Calculated properties

| compound | space group | case | functional | remark | result |
|---|---|---|---|---|---|
| CdCo<sub>2</sub>F<sub>6</sub> | P-31m | (10-10) surface plane, film thickness 13.4 Å | BLYP | doubtful: it includes the strain energy of another functional's geometry | surface energy 0.61 J/m² |
| Rh<sub>2</sub>Cu<sub>2</sub>Zn<sub>3</sub> | R-3m | - | r2SCAN+SOC | - | density of states within about 0.2 eV of the Fermi level 0.417 states/eV per atom |
| Ag<sub>5</sub>In<sub>3</sub> | Cmmm | Ge-for-In substitution (Ge<sub>In</sub>) (next to 8 Ag and 4 In), on 1 of 12 sublattice sites | GGA-PBEsol | - | density of states within about 0.4 eV of the Fermi level 0.303 states/eV per atom |
| pyrochlore Lu<sub>2</sub>Ir<sub>2</sub>O<sub>7</sub> | - | neutral O vacancy (V<sub>O</sub>) (next to 2 Ir), simulation box of 44 atoms | BLYP | - | density of states within about 0.4 eV of the Fermi level 0.501 states/eV per atom |